Computed values

a hydrogen-like model (on r2SCAN's band mass) run on antiperovskite Ca3SnO (Pm-3m), C on O's site (remark: a hydrogen-like estimate) finished: defect's acceptor level, above the valence-band top = 0.00 eV, defect's deepest level, from the nearer band edge = 0.01 eV
r²SCAN run on cesium gold sulfide (CsAu3S2) (P-3m1) finished: energy of formation = -0.57 eV/atom
GGA-PBEsol run on HfTi2N4 (Cmcm), (001) surface finished: surface energy = 1.69 J/m2
RPA, on RPBE's structures run on zirconium silicide (Zr3Si2) (P4/mbm), (100) facet finished: adsorption energy of CO in the RPA = -2.71 eV
r2SCAN, from the Fermi surface run on intermetallic UIr (Cmcm) finished: mean plasma frequency = 3.15 eV
r²SCAN run on Ag8MoGe7Si8P24 (Cm) finished: volume = 20.1 Å³/atom
G0W0 from r2SCAN (with r2SCAN's spin-orbit coupling added) run on Mg2HgTe3 (Cc) finished: computed least direct gap by G0W0 with spin-orbit coupling = 2.26 eV, computed excess of the least direct gap over the band gap by G0W0 with spin-orbit coupling = 0.00 eV
r2SCAN+rVV10 run on barium antimonide (Ba3Sb4) (Fdd2), (010) facet finished: ionization energy = 3.48 eV